Computed values

| compound | symmetry | system | functional | remark | result |
|---|---|---|---|---|---|
| cubic Ba₂AlNbO₆ (barium aluminum niobate) | Fm3̄m | substitutional Tm on the Ba site | r²SCAN with HSE06 band edges | further charges may be stable | spectral width of the emission at T = 300 K (h⁺ capture, initial q = 0) 0.67 eV |
| chalcopyrite magnesium silicon arsenide | - | substitutional O on the As site | r²SCAN with HSE06 band edges | - | spectral width of the emission at T = 300 K (h⁺ capture, initial q = -1) 0.42 eV |
| orthorhombic Zn₂TaN₃ | Cmc2₁ | substitutional Fe on the Zn site | r²SCAN with HSE06 band edges | - | spectral width of the emission at T = 300 K (h⁺ capture, initial q = 0) 0.43 eV |
| chalcopyrite GaAs₀.₅P₀.₅ | - | As-on-Ga antisite defect | r²SCAN with HSE06 band edges | - | emission linewidth at 300 K for electron capture by the +1 charge state 0.25 eV |
| β-silicon nitride | P6₃/m | N vacancy, 2c site (1/3, 2/3, 0.25) | DD-RSH-CAM | further charges may be stable | spectral width of the emission at T = 300 K (h⁺ capture, initial q = 0) 0.73 eV |
| Na14Mg2Te9 | P-3 | Na on Mg's site | r²SCAN+rVV10 with HSE06 band edges | further charges may be stable | emission linewidth at 300 K for electron capture by the 0 charge state 0.38 eV |
| orthorhombic KNa₂YSi₆O₁₅ | Imma | substitutional Al on the Si site, 16j site at (0.17, 0.15, 0.47) | r²SCAN with HSE06 band edges | - | emission linewidth at 300 K for electron capture by the 0 charge state 0.75 eV |
| cubic perovskite cesium calcium fluoride | Pm3̄m | H interstitial | r²SCAN with HSE06 band edges | - | spectral width of the emission at T = 300 K (h⁺ capture, initial q = -1) 0.83 eV |
| hexagonal BaSi₄O₉ | P6̄c2 | Si vacancy, 6k site at (0.45, 0.03, 0.25) | r²SCAN with HSE06 band edges | - | emission linewidth at 300 K for electron capture by the -1 charge state 1.02 eV |
| tetragonal Al₂TeSe₂ | I4₁md | substitutional F on the Te site | r²SCAN+rVV10 with HSE06 band edges | - | emission linewidth at 300 K for electron capture by the +1 charge state 0.55 eV |
| monoclinic Li₄InAsO₆ | C2 | As-on-In antisite defect | r²SCAN with HSE06 band edges | further charges may be stable | spectral width of the emission at T = 300 K (h⁺ capture, initial q = 0) 0.76 eV |
| tetragonal dysprosium niobate | - | substitutional N on the O site | r²SCAN with HSE06 band edges | further charges may be stable | emission linewidth at 300 K for electron capture by the 0 charge state 0.69 eV |
| Si2(CN2)N2 | Aea2 | interstitial Fe | DFT-HSE06 | - | spectral width of the emission at T = 300 K (h⁺ capture, initial q = 0) 0.82 eV |
| 2H-zinc(II) selenide | - | substitutional Cu on the Zn site | r²SCAN with HSE06 band edges | further charges may be stable | emission linewidth at 300 K for electron capture by the 0 charge state 0.24 eV |
| rhombohedral SrCaTeSe | R3m | substitutional N on the Te site | r²SCAN+rVV10 with HSE06 band edges | further charges may be stable | emission linewidth at 300 K for electron capture by the 0 charge state 0.45 eV |
| rhombohedral yttrium oxyfluoride | R3̄m | substitutional N on the O site | DFT-HSE06 | - | emission linewidth at 300 K for electron capture by the 0 charge state 0.72 eV |
| MgZnO2 | P3m1 | Li on Mg's site | r²SCAN with HSE06 band edges | further charges may be stable | emission linewidth at 300 K for electron capture by the 0 charge state 0.54 eV |
| orthorhombic YB₃O₆ (yttrium metaborate) | Ibam | substitutional Zr on the Y site | r²SCAN with HSE06 band edges | - | spectral width of the emission at T = 300 K (h⁺ capture, initial q = 0) 0.73 eV |
| orthorhombic TiSn₃O₈ | Immm | native Ti interstitial | r²SCAN with HSE06 band edges | further charges may be stable | spectral width of the emission at T = 300 K (h⁺ capture, initial q = +3) 0.72 eV |
| monoclinic AuGaS₂ | Cc | S vacancy, 4a site at (0.26, 0.17, 0.77) | r²SCAN with HSE06 band edges | further charges may be stable | spectral width of the emission at T = 300 K (h⁺ capture, initial q = -1) 0.34 eV |
| orthorhombic BaNb₂O₆ (barium metaniobate) | Pbam | substitutional Co on the Nb site | r²SCAN with HSE06 band edges | - | emission linewidth at 300 K for electron capture by the -1 charge state 0.59 eV |
| Rb6InP3S14 | C2/c | S vacancy, site 8f at 0.04 0.48 0.13 | r²SCAN+rVV10 with HSE06 band edges | From another starting structure this defect rearranged the whole cell, so a lower form exists, its energies are upper limits, and its levels may be wrong | spectral width of the emission at T = 300 K (h⁺ capture, initial q = -1) 0.53 eV |
| Li2Ti6O13 | C2/m | interstitial H | r²SCAN with HSE06 band edges | - | spectral width of the emission at T = 300 K (h⁺ capture, initial q = 0) 0.63 eV |
| triclinic SrZnSn(PO₄)₂ | P1̄ | substitutional F on the O site, on the 2i (0.17, 0.49, 0.39) site | r²SCAN with HSE06 band edges | - | spectral width of the emission at T = 300 K (h⁺ capture, initial q = 0) 0.70 eV |